When Zr2Pd2InBi (I-42d) is calculated with r2SCAN, the unit-cell parameter a is 6.418 Å, the cell length c is 12.88 Å, the theoretical density is 9.002 g/cm^3 and the mean distance to the closest neighbouring atom is 2.749 Å. We ran PET-OMat-S (machine-learned potential) on Ca5Ga4Ge (P4/mmm, No. 123) (remark: doubtful: it relaxed to a cell whose proportions differ from the given one's by over 8%) and found that its VRH shear modulus G is 25.23 GPa, its aggregate Young's modulus Y (VRH) is 61.87 GPa, its elastic stiffness c11 is 55.08 GPa, its elastic stiffness c12 is 23.54 GPa, its elastic stiffness c13 is 30.94 GPa and its elastic stiffness c33 is 59.81 GPa.